DFT results

[DFT (PBEsol)] diffusion of the pair of substitutional Cu and a vacancy on Ta sites along the (10-13) twin boundary in WC-type TaN (remark: not checked against measurements; not relaxed in its magnetic state): energy change on moving the defect from bulk TaN to the boundary (negative if energetically favourable) = -3.22 eV